Calculations on an O atom (bonded to 2 In and 1 Ga; 2.92 Å from the defect) at interstitial H (charge -1; as a hydroxyl; nearest metals In at 2.5 Å, In at 2.7 Å, In at 2.7 Å, In at 2.7 Å and In at 2.8 Å) in amorphous In-Ga oxide (In:Ga = 3:1) with r2SCAN meta-GGA (remark: such values missed their lab check; a learned potential made the glass; it may ionize in a larger cell; metals trap two of the electrons, and in HSE06 such forms are almost never as stable as charge +1) yield a ¹⁷O quadrupolar coupling constant C_Q of 5.13 MHz and an asymmetry η$_{Q}$ of the quadrupole coupling tensor of 0.28.
Calculations on Ru on Cu's site in Cu [Fm-3m] with LAK + defect scattering theory yield a specific residual resistivity (dilute limit) of 9.18 μΩ cm per at.%.
Calculations on Co(cyclo[CCHCHCHCH])(CO)$_{2}$ on Co(0001) with rev-vdW-DF2 (remark: this method missed its lab check; some starts fell apart, so it may be short-lived) yield a formation energy ΔE$_{f}$ with respect to solid cobalt and gaseous CH$_{4}$, H$_{2}$O and H$_{2}$ of 7.63 eV.
Calculations on F at the Σ5 (001) twist grain boundary in bcc Mo (one segregated atom for every 0.99 nm² of boundary) with DFT (PBEsol) (remark: only its sign in r2SCAN was checked against measurements) yield a Rice-Wang strengthening energy per solute atom (positive = strengthening, negative = embrittling), solute in its most stable site on either fracture surface of -3.30 eV.